{"compound": "β-silicon nitride", "system": "As_i", "method": "DD-RSH-CAM", "r_min(As–N), charge state q = +3 [Å]": 2.35, "r_min(As–N), charge state q = +2 [Å]": 2.44, "r_min(As–N), charge state q = +1 [Å]": 2.49, "r_min(As–N), charge state q = 0 [Å]": 2.12, "r_min(As–N), charge state q = -1 [Å]": 2.12, "r_min(As–Si), charge state q = -3 [Å]": 2.33}
{"compound": "aluminum nitride (AlN)", "system": "As_Al", "method": "DD-RSH-CAM", "r_min(As–N), charge state q = -4 [Å]": 2.06, "off-center displacement of As (charge state -4) [Å]": 0.73}
{"compound": "ScAl7N8", "space_group": "Cm", "system": "interstitial As, an ordered alloy", "method": "HSE06 hybrid DFT", "r_min(As–N), charge state q = +5 [Å]": 1.78, "r_min(As–N), charge state q = +3 [Å]": 1.82, "r_min(As–N), charge state q = +1 [Å]": 1.74, "r_min(As–N), charge state q = 0 [Å]": 1.80, "r_min(As–N), charge state q = -1 [Å]": 1.90}
{"compound": "anosovite-type tantalum(V) nitride", "system": "As_N, 8f site, 4-fold Ta coordination, ⟨d⟩ = 2.12 Å", "method": "HSE06 hybrid DFT", "remark": "this charge state isn't settled", "r_min(As–N), charge state q = +6 [Å]": 1.82, "off-center displacement of As (charge state +6) [Å]": 2.46, "r_min(As–N), charge state q = +5 [Å]": 1.85, "off-center displacement of As (charge state +5) [Å]": 2.18, "r_min(As–N), charge state q = +4 [Å]": 1.89, "off-center displacement of As (charge state +4) [Å]": 2.11}
{"compound": "orthorhombic silicon carbodiimide nitride (Si2CN4)", "space_group": "Aea2", "system": "As_i", "method": "r2SCAN meta-GGA", "r_min(As–N), charge state q = +3 [Å]": 2.01, "r_min(As–N), charge state q = +2 [Å]": 2.05, "r_min(As–N), charge state q = +1 [Å]": 1.90, "r_min(As–C), charge state q = 0 [Å]": 1.91, "r_min(As–C), charge state q = -1 [Å]": 1.94, "r_min(As–C), charge state q = -2 [Å]": 1.98}
{"compound": "InAl7N8", "space_group": "Cm", "system": "As on Al's site, an ordered alloy, on the 2a site with 4 N neighbours at a mean 1.91 Å", "method": "DD-RSH-CAM", "r_min(As–N), charge state q = -2 [Å]": 1.98, "off-center displacement of As (charge state -2) [Å]": 0.55}